| Crystal | Symmetry | System | Theory | Remark | Result |
|---|---|---|---|---|---|
| Zr2TaSiC4 | P3m1 | -1.5% biaxial strain in the (11-20) plane | r2SCAN meta-GGA | - | lattice parameter a 3.381 angstrom; cell length c 11.22 angstrom; theoretical density 6.477 g cm⁻³; mean nearest-neighbour (NN) spacing 2.022 angstrom; minimum first-shell distance around C 1.948 angstrom; longest C–X distance (X = first-shell neighbor) 2.174 angstrom |
| BeZn3Te4 | P-4m2 | +2.4% biaxial strain in the (100) plane | r2SCAN meta-GGA | without LO-TO splitting | highest phonon wavenumber at q = 0 (without LO–TO splitting) 442 cm^-1 |
| Sr2ZnO2Br2 | C2/m | - | MACE-MPA-0 (machine-learned potential) | - | lowest ω_opt(Γ) (< 0 if imaginary) 51.55 cm^-1 |
| Sc3TiRh2 | #99 | - | PET-OMat-S (machine-learned potential) | without LO-TO splitting | highest phonon wavenumber at q = 0 (without LO–TO splitting) 273 cm^-1 |
| ZrInZn2 | #123 | - | DFT (PBEsol) | - | electrical resistivity at 300 K 15 μΩ·cm |
| TiNi2Al3 | #164 | - | DFT (PBEsol) | - | c-axis resistivity scaling figure of merit (ρ_0λ) 8.878 10⁻¹⁶ Ω m² |
| NaLiCdO2 | #12 | - | r2SCAN meta-GGA | - | lowest ω_opt(Γ) (< 0 if imaginary) 49.72 cm^-1; average high-frequency dielectric constant 3.774; static refractive index n(0) averaged over directions 1.943 |
| ZnAl2Se2S2 | #3 | - | PET-OMat-S (machine-learned potential) | - | polycrystalline transverse sound velocity 2.881 km/s; θ_D from the mean sound velocity 335.8 K |
| ordered Cd0.5Zn0.5S0.5Se0.5 | #156 | under biaxial strain of -0.8% in the (0001) plane | PET-MAD-S 1.6 (machine-learned potential) | - | mean atomic volume 24 Å^3/atom |
| Al3NbO7 | #63 | - | DFT (PBEsol) | - | θ_D from the mean sound velocity 544.1 K |
| Hf2WAu | Cmmm | - | r2SCAN meta-GGA | - | density of states N(E) averaged over approximately E_F ± 0.4 eV 0.726 states/eV per atom; frequency of the highest optical mode at Γ in the computed cell 167.4 cm^-1 |
| SrMgZn4 | #191 | - | PBEsol+D3 | - | density of states N(E) averaged over approximately E_F ± 0.2 eV 0.411 states/eV per atom |